Computed values

h-boron nitride in #194, complex formed by a vacant nitrogen site and a vacant boron site, at the measured lattice, charge -1, spin 1/2, about C2v symmetry, nucleus: B with 3 N at 1.39 to 1.47 Å, 1.39 Å from the atom with the most spin, mean of 2 alike by DD-PBE0 on HSE06 geometries => isotropic ¹¹B hyperfine coupling a -8.63 MHz, axial ¹¹B hyperfine coupling b (A∥ = a + 2b) 3.33 MHz, quadrupole coupling eQVzz/h of ¹¹B 3.62 MHz, net spin on the atom (in its Voronoi cell) -0.004 electrons
β-Si3N4(0001) with 6.0 NH2 and 6.0 NH per nm², band of the N-H stretch of hydrogen-bonded NH2 bonded to two Si (the higher in wavenumber of 2 such; one mode per cell) at the reacting site before the step N-MoF5* + N2H4 → N-MoF4(NHNH2)* + HF (earlier: MoF6 binds at N-H and loses F as HF; one surface proton had also moved), 1.5 nm² cell by rev-vdW-DF2 => mean length of the stretching bonds 1.056 Å
gas-phase dissociative ionization e⁻ + SnMe3I → SnMe3⁺ + I + 2 e⁻ by PBE0-D3(BJ)//ωB97X-D3(BJ) (remark: not checked against measurements) => thermochemical threshold energy at 0 K 9.37 eV
substitutional Ta impurity at a lattice site 4.6 Å beneath the (110) surface of Nb by rev-vdW-DF2 (remark: this method missed its lab check on pure metals) => substitution energy (Ta taken from solid Ta, Nb returned to solid Nb) -0.02 eV